Computed values

Task: estimate the PBE0@PBE result for a freestanding sheet of AgBP2S6 (-0.75% biaxial strain in its plane).
Answer: ionization energy 6.77 eV

Q: What does GGA-PBE give for SbGaAs2 [P-4m2] (remark: without LO-TO splitting)?
A: The highest phonon wavenumber at q = 0 (without LO–TO splitting) is 203 cm⁻¹.

Task: estimate the GGA-PBEsol result for GaInO3 [R32] (+0.75% uniaxial strain along [0001]).
Answer: computed energy band gap 1.57 eV
In experiments on unstrained GaInO3 (β-Ga2O3 type, C2/m), the band gap is 3.3 eV (approximate).

Task: estimate the r²SCAN result for YScIn2N4 [Pm] (+1.5% biaxial strain in the (001) plane).
Answer: distance from In to its farthest first-shell neighbor 2.418 Å and out-of-plane strain ε⊥ for the (001) orientation -0.782 %